r²SCAN+rVV10 run on tetragonal cesium rubidium cadmium antimonide (CsRbCd₂Sb₂) (No. 99) finished: nearest neighbours (Cd–Sb) = 2.97 Å, nearest neighbours (Rb–Sb) = 3.68 Å, nearest neighbours (Cs–Sb) = 3.74 Å
r2SCAN run on Zr3RhAl3Ge2 (P-62m) finished: nearest neighbours (Rh–Al) = 2.55 Å, nearest neighbours (Al–Ge) = 2.61 Å, nearest neighbours (Zr–Rh) = 2.82 Å
r2SCAN run on monoclinic lithium yttrium scandium sulfide (Li₃Y₂ScS₆) (No. 12) finished: nearest neighbours (Sc–S) = 2.61 Å, nearest neighbours (Li–S) = 2.63 Å, nearest neighbours (Y–S) = 2.72 Å
r²SCAN+rVV10 run on monoclinic Y₃PTe₂ (No. 12) finished: nearest neighbours (Y–P) = 2.79 Å, nearest neighbours (Y–Te) = 3.01 Å
r2SCAN run on tetragonal intermetallic Co₂NiAl (No. 119) finished: nearest neighbours (Co–Al) = 2.46 Å, nearest neighbours (Co–Co) = 2.46 Å, nearest neighbours (Co–Ni) = 2.46 Å
r2SCAN run on Cs3PbZn2F9 (P-3m1) finished: nearest neighbours (Zn–F) = 2.04 Å, nearest neighbours (Pb–F) = 2.44 Å, nearest neighbours (Cs–F) = 3.06 Å
r2SCAN run on Cu2Zn2Ga (C2/m) finished: nearest neighbours (Zn–Zn) = 2.55 Å, nearest neighbours (Cu–Zn) = 2.59 Å, nearest neighbours (Cu–Ga) = 2.60 Å
r²SCAN+rVV10 run on Ba2Sr2Sb3 (C2/m) finished: nearest neighbours (Sb–Sb) = 2.87 Å, nearest neighbours (Sr–Sb) = 3.23 Å, nearest neighbours (Ba–Sb) = 3.49 Å
r²SCAN+rVV10 run on trigonal sodium magnesium neptunium bromide (NaMgNpBr₆) (No. 163) finished: nearest neighbours (Mg–Br) = 2.68 Å, nearest neighbours (Np–Br) = 2.90 Å, nearest neighbours (Na–Br) = 2.97 Å
r2SCAN run on Ca2Pt3In (R-3m) finished: nearest neighbours (Pt–In) = 2.71 Å, nearest neighbours (Ca–Pt) = 3.18 Å
r2SCAN run on monoclinic Y₆SbP₃S₂ (No. 12) finished: nearest neighbours (Y–P) = 2.75 Å, nearest neighbours (Y–S) = 2.84 Å, nearest neighbours (Y–Sb) = 2.97 Å
r2SCAN run on orthorhombic calcium zinc tin oxide (CaZnSnO₄) (No. 74) finished: nearest neighbours (Sn–O) = 2.05 Å, nearest neighbours (Zn–O) = 2.13 Å, nearest neighbours (Ca–O) = 2.20 Å
r²SCAN+rVV10 run on monoclinic potassium yttrium plutonium telluride (K₃YPu₂Te₆) (No. 12) finished: nearest neighbours (Y–Te) = 3.10 Å, nearest neighbours (Pu–Te) = 3.15 Å, nearest neighbours (K–Te) = 3.48 Å
r2SCAN run on tetragonal niobium nickel germanide (Nb₉Ni₄Ge) (No. 140) finished: nearest neighbours (Ge–Ge) = 2.52 Å, nearest neighbours (Nb–Nb) = 2.52 Å, nearest neighbours (Ni–Ni) = 2.52 Å
r2SCAN run on KLiSnF6 (P-31c) finished: nearest neighbours (Sn–F) = 1.98 Å, nearest neighbours (Li–F) = 2.04 Å, nearest neighbours (K–F) = 2.66 Å
r2SCAN run on CuV2Te2O10 (P-1) finished: nearest neighbours (V–O) = 1.63 Å, nearest neighbours (Te–O) = 1.90 Å, nearest neighbours (Cu–O) = 1.92 Å
r²SCAN+rVV10 run on monoclinic C₁₄H₁₀O₆S (No. 11) finished: nearest neighbours (H–O) = 1.01 Å, nearest neighbours (C–H) = 1.08 Å, nearest neighbours (C–O) = 1.23 Å, nearest neighbours (C–C) = 1.39 Å, nearest neighbours (O–S) = 1.44 Å
r2SCAN run on monoclinic samarium ruthenium oxide (Sm₅Ru₂O₁₂) (No. 12) finished: nearest neighbours (Ru–O) = 1.93 Å, nearest neighbours (Sm–O) = 2.33 Å
r2SCAN run on orthorhombic hafnium manganese boride (HfMnB₄) (No. 55) finished: nearest neighbours (B–B) = 1.70 Å, nearest neighbours (Mn–B) = 2.17 Å, nearest neighbours (Hf–B) = 2.47 Å
r2SCAN run on monoclinic Ag₃RhCl₂F₆ (No. 12) finished: nearest neighbours (Rh–F) = 1.90 Å, nearest neighbours (Ag–Cl) = 2.45 Å, nearest neighbours (Ag–F) = 2.45 Å
r2SCAN run on orthorhombic intermetallic Nb₅Al (No. 65) finished: nearest neighbours (Nb–Nb) = 2.78 Å, nearest neighbours (Nb–Al) = 2.83 Å
r2SCAN run on Cs2RbF3 (I4/mmm) finished: nearest neighbours (Rb–F) = 2.81 Å, nearest neighbours (Cs–F) = 2.92 Å
r²SCAN+rVV10 run on triclinic C₂₆H₂₂CuN₈O₁₂ (No. 2) finished: nearest neighbours (O–H) = 1.01 Å, nearest neighbours (N–H) = 1.02 Å, nearest neighbours (C–H) = 1.08 Å, nearest neighbours (C–O) = 1.22 Å, nearest neighbours (C–N) = 1.33 Å, nearest neighbours (Cu–N) = 1.98 Å
r²SCAN+U+rVV10 run on triclinic radium iron iodide (RaFe₂I₈) (No. 2) finished: nearest neighbours (Fe–I) = 2.55 Å, nearest neighbours (Ra–I) = 3.58 Å
r²SCAN+U run on orthorhombic SrCaMnTiO₆ (No. 28) finished: nearest neighbours (Mn–O) = 1.87 Å, nearest neighbours (Ti–O) = 1.92 Å, nearest neighbours (Ca–O) = 2.39 Å, nearest neighbours (Sr–O) = 2.48 Å
r2SCAN run on orthorhombic intermetallic Nb₁₄WPd (No. 65) finished: nearest neighbours (Nb–W) = 2.76 Å, nearest neighbours (Nb–Nb) = 2.79 Å, nearest neighbours (Nb–Pd) = 2.81 Å
r2SCAN run on orthorhombic intermetallic Cu₂PdSn (No. 59) finished: nearest neighbours (Cu–Cu) = 2.64 Å, nearest neighbours (Cu–Sn) = 2.70 Å, nearest neighbours (Cu–Pd) = 2.72 Å
r²SCAN+rVV10 run on rhombohedral silver neptunium bromide (Ag₃NpBr₈) (No. 166) finished: nearest neighbours (Ag–Br) = 2.68 Å, nearest neighbours (Np–Br) = 2.77 Å
r²SCAN+rVV10 run on monoclinic rubidium actinium thorium telluride (Rb₃AcTh₂Te₆) (No. 12) finished: nearest neighbours (Th–Te) = 3.18 Å, nearest neighbours (Ac–Te) = 3.32 Å, nearest neighbours (Rb–Te) = 3.53 Å
r2SCAN run on orthorhombic intermetallic Ca₄Cu₃In (No. 25) finished: nearest neighbours (Cu–Cu) = 2.49 Å, nearest neighbours (Cu–In) = 2.67 Å, nearest neighbours (Ca–Cu) = 2.96 Å, nearest neighbours (Ca–In) = 3.19 Å
r²SCAN+U run on orthorhombic Mn₂SnO₄ (manganese orthostannate) (No. 55) finished: nearest neighbours (Sn–O) = 2.06 Å, nearest neighbours (Mn–O) = 2.12 Å
r²SCAN+U run on monoclinic silver copper platinum oxide (Ag₂CuPt₂O₆) (No. 12) finished: nearest neighbours (Cu–O) = 1.99 Å, nearest neighbours (Pt–O) = 2.02 Å, nearest neighbours (Ag–O) = 2.09 Å